First-principles data

According to r²SCAN, substitutional In on the Bi site in Bi2Rb (No. 227) (sublattice concentration 1/16) (remark: doubtful: the k-mesh, or the interpolation on it, may be too coarse) has a substitution energy of 0.48 eV.